| formula | method | remark | result |
|---|---|---|---|
| hexagonal Sr(0001) on top of hexagonal Nb$_{2}$AlC(0001) | r2SCAN+rVV10 | - | work of separation 2.08 J/m²; shortest distance across 3.14 Å; contact potential -1.96 eV |
| cubic PbSe(100) on top of orthorhombic In$_{4}$Te$_{3}$(010) | r2SCAN+rVV10 | - | work of separation 0.281 J/m²; shortest distance across 3.24 Å; interface dipole -0.356 eV |
| cubic Ag(100) on top of cubic CdO(100) | r2SCAN+rVV10 | this method failed a lab check: work of separation | work of separation 1.26 J/m² |
| hexagonal BN(0001) on top of trigonal MgBe$_{2}$N$_{2}$(0001) | r2SCAN+rVV10 | - | work of separation 0.390 J/m²; shortest distance across 3.26 Å; interface dipole -0.279 eV |
| cubic YB$_{6}$(110) on top of cubic LiF(100) | r2SCAN+rVV10 | this method failed a lab check: work of separation | work of separation 0.701 J/m² |
| rhombohedral Al$_{2}$O$_{3}$(01$\bar{1}$2) on top of hexagonal ZnO(10$\bar{1}$0) | r2SCAN+rVV10 | - | work of separation 1.38 J/m²; shortest distance across 1.86 Å; interface dipole -0.503 eV |
| Fm-3m Ir(100) on Pm-3m TmTl(100), fit 3 | r2SCAN+rVV10 | - | work of separation 5.57 J/m²; shortest distance across 2.84 Å; contact potential 2.27 eV |
| rhombohedral RhF$_{3}$(01$\bar{1}$2) on top of rhombohedral TeO$_{3}$(01$\bar{1}$2) | r2SCAN+rVV10 | - | work of separation 2.78 J/m²; shortest distance across 1.96 Å; interface dipole -0.212 eV |
| cubic VTc(100) on top of cubic BaSnO$_{3}$(100) | r2SCAN+rVV10 | this method failed a lab check: work of separation | work of separation 3.82 J/m² |
| cubic ZrO$_{2}$(110) on top of rhombohedral B$_{6}$As(10$\bar{1}$1), fit 3 | r2SCAN+rVV10 | - | work of separation 1.25 J/m²; shortest distance across 1.38 Å; interface dipole -2.72 eV |
| cubic NaCl(100) on top of trigonal Mg$_{3}$Sb$_{2}$(0001) | r2SCAN+rVV10 | - | work of separation 0.481 J/m²; shortest distance across 2.57 Å; interface dipole -0.882 eV |
| Ia-3 Mg3P2(110) on F-43m SiC(110) | r2SCAN+rVV10 | - | work of separation 2.19 J/m²; shortest distance across 2.11 Å; interface dipole -1.09 eV |